Crystal  Space group  System  Functional  Result
monoclinic Sn3Ge2Si7  Cm  -  DFT (r2SCAN)  lattice constant a 13.42 Å; lattice constant b 4.047 Å; lattice constant c 11.57 Å
monoclinic TaPd2Au6(100) slab  C2/m  11.7-Å-thick slab  DFT (PBEsol)  surface energy 1.2 J/m2